{"compound": "CrHg3O6", "space_group": "No. 2", "method": "r2SCAN+rVV10", "V/N [Å3/atom]": 14.6}
{"compound": "Al3NaP2Se2", "space_group": "No. 115", "method": "r2SCAN+rVV10", "V/N [Å3/atom]": 23.3}
{"compound": "Sn3Pt6Mg5Sc", "space_group": "No. 156", "method": "PBE", "enthalpy of formation [eV atom⁻¹]": -0.78}
{"compound": "V5Cs2O13", "space_group": "No. 107", "method": "r2SCAN", "maximum local magnetic moment [μ_B]": 0.53, "volume magnetization μ0M [T]": 0.00, "FM stabilisation energy against the most favourable competing order [meV per magnetic atom]": -12}
{"compound": "TiLiNaO3", "space_group": "No. 15", "method": "HSE06", "computed band-gap energy [eV]": 3.89}
{"compound": "NiCuK2Cl6", "space_group": "No. 14", "method": "r2SCAN+rVV10", "magnetic moment [Bohr magnetons per atom]": 0.00}
{"compound": "CoMn2MoO6", "space_group": "R3", "method": "r2SCAN+U", "calculated density [g/cm³]": 5.40}
{"compound": "Ga4Ti2Sc", "space_group": "No. 139", "method": "PBE", "calculated density [g/cm³]": 5.82, "decomposition energy (negative if stable) [meV/atom]": -1, "atomisation energy per atom [eV atom⁻¹]": 4.12, "electronic density of states at the Fermi level N(EF) [per eV per atom]": 0.72}